DFT results

Within r²SCAN, the N_O defect in anatase titanium(IV) oxide [I41/amd] (net spin 2 μB at charge +3 and 1 μB at charge +2, in a metastable form at charge +2) (remark: one charge is never the lowest (negative U); the host also self-traps holes; from an extrapolated curve; such barriers missed their lab check, and real ones can be far lower) is found to have a classical thermal barrier for hole capture from the 1D configuration-coordinate model, starting charge state +2 of 0.01 eV.
The recoil ejection of HfBr from the surface of reconstructed clean m-HfO2(001) surface, subsequently with O exchanged for 2 Br (0.9 per nm²) (kick along the outward normal to the group HfBr as a whole with ligands that it shared with its neighbours, which has 5 Hf-O and 2 Br-Hf bonds to the surface and whose Hf lies 1.92 Å below the highest atom, 1.06 nm² cell at 0 K) was studied in RPBE on r2SCAN geometries (remark: not checked against measurements), where its E_removal (neutral HfBr to infinite separation, unrelaxed) equals 19.01 eV.
An In atom (bonded to 6 O at 2.11 to 2.44 Å) in a-InGaZnO (In:Ga:Zn = 3:2:1) (defect-free, quenched sample 5) was studied in r²SCAN (remark: such values missed their lab check, which had only other elements; a learned potential made the glass), where its nuclear quadrupole interaction constant C_Q(¹¹⁵In) equals 219 MHz and its asymmetry parameter of the nuclear quadrupole interaction equals 0.85.
the gas-phase protolysis InCp + PH3 → In(PH2) + CpH was studied in ωB97X-D3(BJ), where its ΔS_r(T = 298 K, P = 1 bar) equals 35.0 J/(mol K) and its ZPE correction to ΔH_rxn equals 4.4 kJ/mol.
A top Pd atom (originally bonded to 4 Cl) carrying 2 CH3CN on α-PdCl2 (110) (1.55 nm² cell) was studied in r2SCAN+rVV10 (remark: a state may be metastable), where its Pd Bader charge equals 0.89 e, its sum of the Bader charges of the ligands equals 0.23 e, its displacement of the Pd atom away from the surface equals 1.53 Å, its shortest Pd-surface bond distance, d_min equals 2.30 Å and its number of bonds still linking the Pd atom to the surface equals 2.
Within PBE0-D3(BJ) on r2SCAN+rVV10 geometries, the reaction Si-C + HCl → Si-Cl + H-C of one molecule with one Si-C bond in amorphous SiC:H with a hydrogen content of 42 at.% (simulation cell Si40C44H60) (at one 1.92 Å bond picked as typical, with the attacked Si bonded to 4 C, and the leaving C to 2 H and 2 Si at angles of 103°, 109° and 120° to the bond) (remark: the same calculation in r2SCAN+rVV10 missed its lab check on reaction energies; the glass is a bond-switching model) is found to have an E(product) − E(empty glass) − E(free molecule) of 1.46 eV.
An In atom (neighbours O at 2.09, 2.14, 2.16, 2.21 and 2.47 Å; H at 1.96 Å; nearest metal Zn at 2.97 Å; 1.96 Å from the defect) at interstitial H (charge -1; as H on metal; nearest metals In at 2.0 Å, In at 2.0 Å, Ga at 2.6 Å, Zn at 3.2 Å and In at 3.3 Å) in a-InGaZnO (In:Ga:Zn = 2:3:1) was studied in LAK ΔSCF on r2SCAN geometries (remark: not checked against measurements; a learned potential made the glass; usually not the lowest form at this charge; without the cell's charged background, about 0.2 eV higher per unit of positive charge), where its indium 3d core-level binding energy minus its mean value in the film without defects equals -0.19 eV.
the gas-phase protolysis Ir(MeCp)(cod) + N2H4 → Ir(NH2NH)(cod) + MeCpH (MeCpH: 1-methylcyclopentadiene, cod: 1,5-cyclooctadiene) was studied in ωB97M-V//ωB97X-D3(BJ) (remark: this method missed its lab check on transition metals' reaction enthalpies), where its heat of reaction ΔH at 298 K equals 151.8 kJ/mol, its Δ_rG(100 °C, 1 bar) equals 142.7 kJ/mol, its Δ_rG(200 °C, 1 bar) equals 140.0 kJ/mol, its Δ_rG(300 °C, 1 bar) equals 137.2 kJ/mol and its Δ_rG(400 °C, 1 bar) equals 134.3 kJ/mol.
Within HSE06, the Re_Ga defect in indium gallium zinc oxide [P2/m] (Ga and Zn ordered in rows, charge +1, spin 3/2, about C1 symmetry, nucleus: In with 6 O at 2.13 to 2.25 Å, 3.7 Å from the atom with the most spin) (remark: the sign means little, as η is near 1) is found to have a NQCC of ¹¹⁵In of -167 MHz and a nuclear quadrupole coupling asymmetry η of 0.96.
Within r2SCAN+rVV10, initially bare InP(110), after adsorbing 2.7 N per nm² (1.47 nm² cell) (remark: a rebuilt layer, which a real surface needn't reach; this method missed its lab check on level shifts) is found to have a vacuum potential energy step change from the unmodified surface, relative to the deep-slab potential of -0.28 eV.
An In atom (bonded to 5 O; 3.16 Å from the defect) at interstitial H (charge -1; as a hydroxyl; nearest metals Zn at 2.3 Å, Zn at 2.4 Å, Zn at 2.5 Å, In at 2.9 Å and Zn at 2.9 Å) in a-InGaZnO (In:Ga:Zn = 5:1:6) was studied in r²SCAN (remark: not checked against measurements; a learned potential made the glass; it may ionize in a larger cell; metals trap two of the electrons, and in HSE06 such forms are almost never as stable as charge +1; includes a lasting rearrangement of the glass; without the cell's charged background, about 0.2 eV higher per unit of positive charge; with the core hole its sign may differ), where its initial-state indium 1s core-electron binding energy minus its mean value in the film without defects equals 0.20 eV and its In 1s binding energy shift without final-state effects, relative to the same atom in the absence of the defect equals -0.11 eV.
Within transition-state theory with Eckart tunneling on r2SCAN-D4//ωB97X-D3(BJ), the gas-phase oxidative addition of CH4 to IrH(PF3)3 to form IrH2(CH3)(PF3)3 (remark: the same calculation in ωB97M-V missed its lab check on rates; may be far slower at low pressure) is found to have a log10 of the high-pressure-limit rate constant (cm³ molecule⁻¹ s⁻¹) at 100 °C of -20.2, a log10 of the high-pressure-limit rate constant (cm³ molecule⁻¹ s⁻¹) at 200 °C of -18.8, a log10 of the high-pressure-limit rate constant (cm³ molecule⁻¹ s⁻¹) at 300 °C of -17.8 and a log10 of the high-pressure-limit rate constant (cm³ molecule⁻¹ s⁻¹) at 400 °C of -17.1.
An ordered monolayer of the carboxylic acid C7H5F9O2 (R-COOH → RCOO* + ½ H2, R = 1H,1H,2H,2H-perfluorohexyl) on bare Co(0001) (3.81 molecules per nm², 2 per cell) was studied in BEEF-vdW on rev-vdW-DF2 geometries (remark: not checked against measurements; uncertain by about 0.2 μB), where its adsorption-induced change in the spin magnetic moment of the ferromagnetic slab equals -0.1 μB per molecule.
Within HSE06 (partly with r2SCAN force constants) + T-matrix and Boltzmann transport, the Sb_Zr defect in monoclinic zirconium oxide [P21/c] (charge +1, no free-carrier scattering, 1e20 defects/cm³) (remark: the same calculation in r2SCAN missed its lab check on dopants that give free carriers; the defect's scattering is probably a little low; the host's anharmonic force constants fit less well than usual) is found to have a mean defect scattering rate of 1.5 THz phonons of 2.1 ns⁻¹, a mean defect scattering rate of 2 THz phonons of 9.0 ns⁻¹, a mean defect scattering rate of 3 THz phonons of 75 ns⁻¹, a mean defect scattering rate of 4 THz phonons of 60 ns⁻¹, a mean defect scattering rate of 6 THz phonons of 64 ns⁻¹ and a mean defect scattering rate of 8 THz phonons of 93 ns⁻¹.
Within PBE0-D3(BJ)/SMD//B3LYP-D4, the aqueous cleavage of the Sn-O bond of Sn(OH)3-OSn(OH)3 (a cluster model of SnO2) by HF2⁻ (2 further explicit waters, etchant at 1 mol/L, an alternative to the lowest path found, a path on which the metal first binds the new group) (remark: this method missed its lab check; the metal has fewer neighbors than in many solids, so may react far more easily than its film; the metal may hold too few waters; ωB97M-V's barriers on metals are below measured ones; forms with a further bridge, which can be much lower, were left out) is found to have a largest free energy barrier at 25 °C measured from the reactants or any preceding minimum of 51.6 kJ/mol.
Within HSE06, O-site vacancy in 5:1 In:Hf amorphous oxide (cation atomic ratio) (mean over 5 sites with 3 In around the O site, Fermi level at the conduction band minimum, against ½O2) (remark: a learned potential made the glass; not checked against measurements) is found to have a charged-state formation energy (q = +2) of 2.64 eV.
Within HSE06, a •N≡Ga3 dangling bond with an added F, near the interface of Si3N4 on polar-face GaN (1.1 Å into the GaN from interface 2, the N face, (000-1), of GaN against Si3N4) (remark: one site in one model) is found to have an integrated spin density in charge state 0 of 0.00 μ_B, a closest-neighbor bond length of the F atom, to N, charge state 0 of 1.434 Å and an IAO charge on the fluorine atom (q = 0) of -0.22 e.
Within rev-vdW-DF2, solid Lu(C10H10F7O2)3(bipy) (C10H10F7O2 has SMILES CC(C)(C)C(=O)C=C([O-])C(F)(F)C(F)(F)C(F)(F)F) (molecular crystal, space group P21/c, 4 formula units per primitive cell, hypothetical packing copied from the Dy analogue) is found to have an average Lu–O bond length of 2.264 Å, an average Lu–N bond length of 2.478 Å, a smallest intermolecular F–C separation of 3.00 Å, a closest approach of hydrogen atoms in different molecules of 2.18 Å and a smallest intermolecular F–H separation of 2.51 Å.
Within HSE06 on r2SCAN geometries, an O atom (bonded to 2 Ga and 1 Zn; 3.41 Å from the defect) at an O vacancy (charge +2; the missing O was bonded to 1 Ga and 2 Zn; nearest metals Zn at 2.4 Å, Zn at 2.5 Å, Ga at 3.0 Å, Zn at 3.1 Å and Ga at 3.3 Å) in a-InGaZnO (In:Ga:Zn = 1:1:2) (remark: such values missed their lab check; a learned potential made the glass) is found to have a ¹⁷O NMR quadrupolar coupling parameter C_Q of 5.32 MHz.
An ordered monolayer of the carboxylic acid C12H24O2 (R-COOH → RCOO* + ½ H2, R = undecyl) on unfunctionalized RuAl(110) (3.99 molecules per nm², 1 per cell) was studied in BEEF-vdW on rev-vdW-DF2 geometries (remark: not checked against measurements; r2SCAN+rVV10's magnetism here may be an artefact), where its average reaction energy per adsorbate (uncoated surface and gas as reference, negative = favourable) equals -1.80 eV and its WF of the uncoated surface equals 4.90 eV.
Within optB88-vdW//rev-vdW-DF2, the dissociation of adsorbed Mo(N(CH3)2)4 into adsorbed Mo(N(CH3)2)3 and adsorbed N(CH3)2 on Mo(321) carrying 7.2 C atoms per nm² (1.67 nm² cell) (remark: the same calculation in rev-vdW-DF2 missed its lab check on clean surfaces' barriers; the surface itself rearranges; an adsorbed state may be short-lived) is found to have an E_a from the adsorbed reactant of 0.13 eV.
Within HSE06, a gallium dangling bond back-bonded to three N atoms with an Cl atom added, near the interface of SiO2 on GaN(1-100) (0.6 Å into the GaN from interface 1) (remark: one site in one model; this method missed its lab check) is found to have an isotropic Cl-35 hyperfine coupling constant of the atom with the largest spin density, charge state +1 of 73.0 MHz.
A neutral Sn atom on Si's site in clean Si(001)-2×1, strained by +3.0% in its plane (2.51 nm² cell) was studied in RPBE//r2SCAN+rVV10 (remark: r2SCAN+rVV10 missed its lab check), where its energy change on moving the atom from the ninth layer to the top layer equals -0.96 eV, its segregation energy from the ninth to the second atomic layer, negative if favourable equals -0.33 eV, its ΔE(9→3) between dimer rows, negative when favorable equals -0.38 eV, its E(layer 3, under a dimer row) − E(layer 9) equals -0.09 eV, its segregation energy from layer 9 to layer 4 (between dimer rows), negative if favorable equals -0.26 eV and its E(layer 4, under a dimer row) − E(layer 9) equals 0.12 eV.
An In atom (neighbours O at 2.06, 2.10, 2.15, 2.17 and 2.29 Å; nearest metal Ga at 2.96 Å; 3.76 Å from the defect) at an O vacancy (charge +2; the missing O was bonded to 3 Ga; nearest metals Ga at 2.0 Å, Ga at 2.2 Å, Ga at 2.3 Å, Ga at 3.2 Å and In at 3.5 Å) in amorphous In-Ga oxide (In:Ga = 1:1) was studied in r²SCAN (remark: such values missed their lab check, which had only other elements; a learned potential made the glass), where its nuclear quadrupole interaction constant C_Q(¹¹⁵In) equals 184 MHz and its asymmetry parameter of the nuclear quadrupole interaction equals 0.88.